Calculated properties

pristine α-quartz SiO2(0001) reconstructed to close the surface with siloxane bridges, reaction Ta(NMe2)5 → Ta(NMe2)4* + NMe2* (dissociative adsorption), cell area 1.44 nm² | r²SCAN+rVV10 (remark: not checked against measurements) | adsorption energy before reaction (negative if bound) -0.68 eV
Ge(111), with one H on each top Ge atom, etch step (*Ge)SiH2F + HF(g) → *GeH + SiH2F2(g) (HF breaking the last Si-Ge back bond), 1.25 nm² cell | HSE06-D3(BJ)//r²SCAN+rVV10 with a CCSD(T) cluster correction (remark: not checked against measurements) | adsorption energy before reaction (negative if bound) -0.26 eV | reaction energy (from the separated reactants to the separated products) -1.15 eV | reaction energy (from the separated reactants to the adsorbed products, before desorption) -1.28 eV | desorption energy of the gaseous product 0.14 eV
H/Si(110) at a coverage of one H on every top-layer Si atom, etch step (*Si)(*SiH)2SiBr + Br2(g) → (*Si)(*SiH)SiBr2 + *SiHBr (Br2 breaking the Si-Si chain bond), cell area 1.25 nm² | rev-vdW-DF2//r²SCAN+rVV10 (remark: not checked against measurements) | adsorption energy before reaction (negative if bound) -0.38 eV | reaction energy (from the separated reactants to the product, at the best site found) -0.59 eV